First-principles data

## wurtzite AlN in P63mc, Mo on Al's site, charge -1, spin 2, about C1 symmetry, nucleus: Al with 4 N at 1.82 to 1.90 Å, 3.19 Å from the atom with the most spin
DD-PBE0 on HSE06 geometries results
quadrupole coupling eQVzz/h of ²⁷Al: -4.82 MHz
net spin on the atom (in its Voronoi cell): 0.037 electrons

## corundum (Al2O3), gallium-carbon pair (GaAl–CO), charge -1, spin 1/2, about C1 symmetry, nucleus: Al with 5 O at 1.85 to 2.10 Å and 1 C at 1.98 Å, 1.98 Å from the atom with the most spin
DD-PBE0 on HSE06 geometries results
quadrupole coupling eQVzz/h of ²⁷Al: -11.2 MHz
net spin on the atom (in its Voronoi cell): 0.027 electrons